Formula	Space group	Functional	Volume per atom [Å³/atom]
trigonal Hf1 O6 Pt2	P-31m	GGA-PBEsol	11.2